First-principles data

formula & symmetry & case & functional & remark & result \\
\hline
Al2InN2As & No. 8 & P_N center (site 1 of 4), substitution level 1/12 & r²SCAN & - & density of states within about 0.4 eV of the Fermi level 0.041 states/eV per atom \\
WNbTa2S8 & No. 156 & - & LDA & - & density of states within about 0.4 eV of the Fermi level 0.522 states/eV per atom \\
9R-barium ruthenium trioxide & No. 166 & Co_Ru center (site 1 of 2), 16.7% Co substitution & PBEsol & - & density of states within about 0.4 eV of the Fermi level 0.517 states/eV per atom; spin polarisation near the Fermi level 4.58 %; net spin moment of the cell 2.331 μB; largest spin moment on one atom 0.790 μB \\
CmPt2 & No. 227 & neutral Pt_Cm center, supercell size: 24 atoms & WC & - & density of states within about 0.4 eV of the Fermi level 0.588 states/eV per atom; spin polarisation near the Fermi level -1.46 %; net spin moment of the cell 48.3 μB; largest spin moment on one atom 6.665 μB \\
CuPd7Ag10 & P-1 & close pair & optB88-vdW & - & density of states within about 0.4 eV of the Fermi level 0.368 states/eV per atom \\
Al8Cu4Rh3Co & No. 44 & - & PBEsol & - & density of states within about 0.4 eV of the Fermi level 0.130 states/eV per atom; energy of mixing from RhCuAl2 and CoCuAl2 in the Cmme structure 4.094 meV/atom \\
HfZrN2 & P-6m2 & - & MVS & - & density of states within about 0.4 eV of the Fermi level 0.241 states/eV per atom \\
Au3Sb2 & No. 72 & P_Sb center, 12.5% P substitution & PBEsol & - & density of states within about 0.4 eV of the Fermi level 0.410 states/eV per atom \\
Rh4MnSr2Sb3 & No. 115 & Bi_Sb center (4-fold site), 16.7% Bi substitution & HSE06 & not the ground state & density of states within about 0.4 eV of the Fermi level 0.459 states/eV per atom; spin polarisation near the Fermi level -10.85 %; net spin moment of the cell 7.749 μB; largest spin moment on one atom 4.449 μB \\
Ta6CoC3S6 & C2/m & neutral Ta vacancy (6-fold site), 32-atom cell & r2SCAN+rVV10 & - & density of states within about 0.4 eV of the Fermi level 0.347 states/eV per atom; spin polarisation near the Fermi level -5.89 %; net spin moment of the cell 4.118 μB; largest spin moment on one atom 1.961 μB \\
Sn2GaPtBa & No. 107 & K_Ba center, substitution level 1/5 & HSE06 & - & density of states within about 0.4 eV of the Fermi level 0.334 states/eV per atom \\
mitrofanovite Pt3Te4 & R-3m & Au substituting for Pt (next to 6 Te), 1 in 12 & PBEsol & - & density of states within about 0.4 eV of the Fermi level 0.368 states/eV per atom \\
VZr2S4Te2 & - & sheet & r²SCAN & - & density of states within about 0.4 eV of the Fermi level 0.333 states/eV per atom; spin polarisation near the Fermi level 63.73 %; largest spin moment on one atom 1.530 μB \\
diplatinum silicide & No. 157 & - & r2SCAN-L & - & density of states within about 0.4 eV of the Fermi level 0.192 states/eV per atom \\
ZnCo2Zr & No. 225 & Ni_Co center, substitution level 1/16 & PBEsol & - & density of states within about 0.4 eV of the Fermi level 0.571 states/eV per atom \\
gamma titanium monoaluminide & - & Mg_Al center, 6.25% Mg substitution & r²SCAN & - & density of states within about 0.4 eV of the Fermi level 0.852 states/eV per atom \\
Mg2Au3Ag4 & C2/m & - & WC & - & density of states within about 0.4 eV of the Fermi level 0.252 states/eV per atom \\
PdLa3 & No. 63 & (110) slab, 3.7 Å thin film & HSE12 & - & density of states within about 0.4 eV of the Fermi level 1.288 states/eV per atom \\
Ni3VSe4 & No. 215 & Pt_Ni center, substitution level 1/12 & HSE06 & doubtful: the cells may differ in a second way, such as a distortion that only some of them made, so their differences needn't come from the stated change & density of states within about 0.4 eV of the Fermi level 0.479 states/eV per atom \\
Sc4Ru3Rh & Fmmm & - & PBEsol & - & density of states within about 0.4 eV of the Fermi level 0.694 states/eV per atom \\
SnCu2Te3 & No. 8 & I_Te center (next to 3 Cu and 1 Sn), substitution level 1/15 & LDA & - & density of states within about 0.4 eV of the Fermi level 0.286 states/eV per atom \\
Zn8PtCa3 & No. 166 & - & PBEsol & - & density of states within about 0.4 eV of the Fermi level 0.421 states/eV per atom \\
copper germanium telluride & No. 43 & neutral v_Ge center, supercell size: 24 atoms & PBEsol & - & density of states within about 0.4 eV of the Fermi level 0.468 states/eV per atom \\
Co4Si5 & No. 11 & - & r²SCAN & - & density of states within about 0.4 eV of the Fermi level 0.313 states/eV per atom \\
V2Pd9Al & P4/mmm & Ta substituting for V, 1 in 8 & PBEsol & - & density of states within about 0.4 eV of the Fermi level 0.749 states/eV per atom; spin polarisation near the Fermi level 53.16 %; net spin moment of the cell 5.25 μB; largest spin moment on one atom 0.992 μB \\
NbSi & No. 198 & vanadium at the Nb position, substitution level 1/16 & PBEsol & - & density of states within about 0.4 eV of the Fermi level 0.518 states/eV per atom \\
Sn2AuCu2Ag & No. 15 & Mg_Ag center, substitution level 1/6 & HSE06 & - & density of states within about 0.4 eV of the Fermi level 0.290 states/eV per atom \\
δ-SnAu & No. 194 & Ir_Sn center, substitution level 1/16 & r²SCAN & - & density of states within about 0.4 eV of the Fermi level 0.389 states/eV per atom \\
TaRu2Pt & P4/mmm & - & HSEsol & - & density of states within about 0.4 eV of the Fermi level 0.509 states/eV per atom \\
potassium hexafluoroplatinate(V) & No. 166 & Sr_K center, 25% Sr substitution & OFR2 & - & density of states within about 0.4 eV of the Fermi level 0.864 states/eV per atom \\
CuGaTe2 & P3m1 & - & PBEsol+D3(BJ) & - & density of states within about 0.4 eV of the Fermi level 0.240 states/eV per atom \\
Nb3TaHf2C6 & No. 164 & neutral v_Hf center, supercell size: 36 atoms & HSEsol & - & density of states within about 0.4 eV of the Fermi level 0.212 states/eV per atom \\